Computed values

monoclinic Hf5NbC5 in C2/m, No. 12
functional: DFT-r2SCAN
enthalpy of formation: -0.92 eV per atom

orthorhombic CaMg3Cu(001) surface in Pnma, No. 62
functional: DFT-r2SCAN
surface energy γ: 0.84 J m-2

tetragonal BaPdIn2Sn(112) surface in I4mm, No. 107
functional: DFT-r2SCAN
remark: on the Pd side of (112), O next to Ba, H to Ba and Pd
activation barrier E_a for H2O(ads) dissociation calculated with the r2SCAN functional: 0.91 eV
ΔE‡_diss from H2O(g) (r²SCAN): 0.25 eV
DFT-r2SCAN transition-state energy for bond cleavage in H2O: 0.251 eV

orthorhombic perovskite samarium scandium oxide(121) surface
functional: DFT-r2SCAN
remark: 4f levels left out
ionization energy: 6.36 eV

Ca2TaMoO6 in P21/m
functional: DFT-HSE06
highest magnetic moment on any atom: 1.52 μB
magnetisation μ_0M: 0.00 T
min(E_non-FM) − E_FM: -101 meV per magnetic atom

monoclinic ZnSnSbP in Cc, No. 9
functional: DFT-r2SCAN
bulk modulus: 59 GPa

YInO3 in Pnma, (121) surface
functional: DFT-r2SCAN
surface energy γ: 1.28 J m-2

rhombohedral ZnGaAsS in R3m, No. 160
functional: NEVPT2
position of the ⁴A_2(⁴F) → ⁴T_1(⁴F) band of Co²⁺: 0.814 eV
Co²⁺ ⁴A_2 → ⁴T_1(P) transition energy: 2.35 eV

trigonal CsAsTeO6 in P312, No. 149, neutral missing O atom (v_O), O-rich limit
functional: DFT-HSE06
formation energy: 2.03 eV

cubic Nb3Al3C in Fd-3m, No. 227
functional: DFT-r2SCAN
magnetization M: 0.00 Bohr magnetons per atom

tetragonal YZrBi in I4/mmm, No. 139
functional: r2SCAN+rVV10
volume: 26.3 Å³/atom

tetragonal CrCoPt2(212) surface in P4/mmm, No. 123
functional: DFT-r2SCAN
surface energy γ: 2.09 J m-2

monoclinic MgZnGa in C2/m, No. 12
functional: DFT-r2SCAN
bulk modulus: 65 GPa

MnRuSb6 in C2/m, (100) surface, slab: large
functional: RPBE
RPBE adsorption energy of CO: -0.82 eV

rhombohedral La6UO12(21-31) surface in R-3, No. 148
functional: r2SCAN+rVV10
surface energy γ: 1.05 J m-2

double perovskite Ba2YBiO6 in Fm-3m
functional: r2SCAN+rVV10
enthalpy of formation: -2.74 eV per atom

monoclinic nickel(II) pyrovanadate in P2_1/c, No. 14
functional: DFT-r2SCAN
magnetization M: 0.00 Bohr magnetons per atom

CuGePSe in Pca21
functional: r2SCAN+rVV10, with faces that a learned potential relaxed and DFT didn't
E_f (5 nm NP, from slabs relaxed by MLIP, not DFT): -0.102 eV per atom

rhombohedral Ti2In2N in R-3m, No. 166
functional: DFT-PBEsol
magnetization M: 0.00 Bohr magnetons per atom

orthorhombic BaCuScS3 in Cmcm, No. 63
functional: DFT-r2SCAN
volume: 21.4 Å³/atom

tetragonal oxovanadium(V) phosphate(001) surface in P4/nmm, No. 129
functional: DFT-r2SCAN
surface energy γ: 0.07 J m-2

monoclinic Hf2Te in C2/m, No. 12
functional: r2SCAN+rVV10
volumetric mass density: 11.32 g/cm³
signed distance to the hull of all other phases (positive above): 10 meV atom⁻¹
cohesion energy: 5.87 eV per atom
DOS(E_F): 0.61 per eV per atom

B33 ZrNi in Cmcm
functional: r2SCAN+rVV10
magnetization M: 0.00 Bohr magnetons per atom

monoclinic Sc3SiTe2(10-1) surface in C2/m, No. 12
functional: r2SCAN+rVV10
electron work function: 3.71 eV

trigonal BiGaTeO6 in P312, No. 149
functional: DFT-r2SCAN
volume: 12.8 Å³/atom

tetragonal BaCu2O2 in I4_1/amd, No. 141
functional: DFT-r2SCAN
remark: no self-trapped carrier was found
self-trapping energy of the hole polaron: 0.00 eV

tetragonal Fe4Pt5 in I4/mmm, No. 139
functional: DFT-r2SCAN
remark: the magnetic order is undecided
highest magnetic moment on any atom: 3.34 μB
magnetisation μ_0M: 1.36 T
abs((N_↑ − N_↓)/(N_↑ + N_↓)) at E_F: 52 %
min(E_non-FM) − E_FM: 2 meV per magnetic atom

monoclinic disodium trititanate in P2_1/m, No. 11
functional: DFT-r2SCAN
shear modulus μ: 46 GPa
Young's modulus (Y): 121 GPa

monoclinic Sn2Te5 in C2/m, No. 12
functional: r2SCAN+rVV10
volumetric mass density: 5.93 g/cm³
signed distance to the hull of all other phases (positive above): 74 meV atom⁻¹
cohesion energy: 2.87 eV per atom

orthorhombic HoAsSe in Pnma, No. 62
functional: DFT-r2SCAN
volumetric mass density: 8.03 g/cm³
signed distance to the hull of all other phases (positive above): -37 meV atom⁻¹
DOS(E_F): 0.01 per eV per atom

orthorhombic Bi2TeS5(121) surface in Pmmn, No. 59
functional: r2SCAN+rVV10
remark: perhaps lowered by a distortion
surface energy γ: 0.32 J m-2

hexagonal MgTa2N3 in P6_3/mcm, No. 193
functional: DFT (LDA)
bulk modulus: 311 GPa